Calculated properties

We ran DFT-PBEsol on Ga3AlP3N (Pmm2) and found that its electronic density of states near the Fermi level (within about 0.4 eV) is 0.023 states/eV per atom, its Hill shear modulus is 58.80 GPa, its VRH-averaged elastic modulus E is 147.6 GPa, its ω_max(Γ) of the simulation cell is 519.3 cm^-1, its Ga3AlN4–Ga3AlP4 mixing energy (Pmm2 endmembers as reference) is 95.16 meV atom⁻¹ and its Poisson's ratio (Voigt–Reuss–Hill average) is 0.255.
When Na2HgSiTe4 (I-42m) is calculated with DFT-PBEsol (remark: doubtful), the orientationally averaged electronic relative permittivity ε_r,∞ is 7.600 and the orientationally averaged refractive index in the long-wavelength limit is 2.757.
We ran r2SCAN+D3(BJ) on LuYO3 (P21/m) (on the lattice of LaYO3) (remark: without LO-TO splitting) and found that its highest Γ-point phonon frequency is 555 cm^-1.
When KTlHfF6 (P312) is calculated with PET-MAD-S 1.6 (machine-learned potential), the bulk modulus K is 23 GPa.
We ran r2SCAN+D4 on LiTlS (P3m1) and found that its average volume per atom is 23.8 Å³ per atom.
We ran DFT-PBEsol on CsK2Bi (Fm-3m) and found that its average volume per atom is 41.2 Å³ per atom.
When TaMoAs2 (Imm2) (-1% equibiaxial strain in (100)) is calculated with SCAN+rVV10, the electronic density of states near the Fermi level (within about 0.2 eV) is 0.330 states/eV per atom, the average v_F is 5.150 10⁵ m/s, the energy relative to the unstrained structure is 3.408 meV atom⁻¹ and the average in-plane normal stress (+ tensile, − compressive) is -3.280 GPa.
We ran DFT-PBEsol on ScYAlN3 (P-3m1) and found that its Hill shear modulus is 122.9 GPa, its VRH-averaged elastic modulus E is 306.7 GPa, its elastic tensor component C11 is 371.9 GPa, its elastic tensor component C12 is 130.6 GPa and its elastic tensor component C13 is 97.91 GPa.
When Ba2CuO2F (R-3m) (+2% equibiaxial strain in (0001)) is calculated with TASK, the theoretical energy band gap is 3.06 eV.
When MgBeGe2As4 (I-4) (fixed MgBeSn2As4 cell) is calculated with SOGGA11, the lowest zone-center optical phonon frequency (negative if imaginary) is 66.87 cm^-1.
We ran HISS on Ag2ZnGeS2Te2 (Fmm2) and found that its theoretical smallest valence-to-conduction band gap at the same k-point is 0.768 eV and its directional harmonic mean hole mass ⟨1/m_h*⟩⁻¹ is 0.459 m_e.
When HfPd2Ni (I4/mmm) is calculated with DFT-HSE06, the average volume per atom is 15.0 Å³ per atom.
We ran MVS on Zn2AlBiO6 (R3) ((11-20) in-plane biaxial strain of -3%, no out-of-plane cell relaxation) and found that its theoretical smallest valence-to-conduction band gap at the same k-point is 2.054 eV.
When RbMgBi (P4/nmm) is calculated with DFT-PBEsol, the ω_max(Γ) of the simulation cell is 241.9 cm^-1.
When ScInS2 (R-3m) is calculated with MACE-MPA-0 (machine-learned potential), the bulk modulus K is 38 GPa.
When BeMg3Te4 (Cm) (-0.5% strain applied along the [010] axis) is calculated with DFT-PBEsol, the ε_s is 8.5.
We ran DFT-PBEsol on LiCl2 (P-1) and found that its lowest zone-center optical phonon frequency (negative if imaginary) is 51.89 cm^-1, its orientationally averaged electronic relative permittivity ε_r,∞ is 3.266 and its orientationally averaged refractive index in the long-wavelength limit is 1.807.
We ran DFT-HSE06 on Hf2AlC (R-3m) (on the lattice of Hf2GaC) and found that its electronic density of states near the Fermi level (within about 0.2 eV) is 0.226 states/eV per atom and its average v_F is 6.367 10⁵ m/s.
We ran SevenNet-0+D3(BJ) (machine-learned potential) on Na2SrSnS4 (I-42m) and found that its ΔH_f is -1.29 eV per atom.
We ran DFT (LDA) on NaRhTe2 (R-3m) (remark: doubtful: the gap is so narrow that the bands may be inverted) and found that its directional harmonic mean hole mass ⟨1/m_h*⟩⁻¹ is 0.564 m_e.
When Sn4Si3C (P3m1) (+0.75% equibiaxial strain in (0001)) is calculated with MACE-MPA-0 (machine-learned potential), the lowest zone-center optical phonon frequency (negative if imaginary) is 43.57 cm^-1.
We ran DFT-r2SCAN on CdAlGaSe3Te (P1) and found that its ΔH_f is -0.77 eV per atom.
When GaAlP2 (R3m) (+0.75% equibiaxial strain in (0001)) is calculated with r2SCAN+D3(BJ), the average volume per atom is 20.5 Å³ per atom.
We ran DFT-r2SCAN on Al5PSb4 (I-4) (remark: doubtful) and found that its effective mass of electrons is 0.34 m_e.